{"compound": "alpha-magnesium pyrovanadate", "system": "Pm incorporated on the Mg sublattice (Pm_Mg), site 4e at 0.31 0.11 0.18", "method": "r2SCAN with HSE06 band edges", "remark": "further charges may be stable; 4f levels left out", "E(+/0) - E_VBM [eV]": 3.71, "donor ionization energy (+/0) [eV]": 1.08}